Calculated properties

- Bi2SbSe3 (space group P-3m1): GGA-PBE theoretical band gap 0.00 eV
- AlAs5Ga4 (space group Cm), uniaxially strained by +2% along [010]: vdW-DF-cx theoretical band gap 0.22 eV; vs lab value: Al0.2Ga0.8As (alloy, F-43m): band gap = 1.7 eV (film, host layers of quantum well solar cell)
- AlB2N3 (space group Cm), at 3 GPa: HSE06@PBE theoretical band gap 4.34 eV
- GeS2, two-dimensional structure, uniaxial strain of -1.5% in the sheet plane, transverse to the shortest primitive vector: WC theoretical band gap 1.35 eV
- vacancy-ordered double perovskite Cs2SnBr6 (space group Fm-3m), on the lattice of Cs2SnCl6: HSE06@PBE theoretical band gap 2.15 eV
- inverse spinel Cd2O4Sn (space group Imma): GGA-PBE theoretical band gap 0.21 eV
- CdHg5Te6 (space group C2): GGA-PBE theoretical band gap 0.44 eV
- Al2CaHfO6 (space group R32): GLLB-SC theoretical band gap 6.75 eV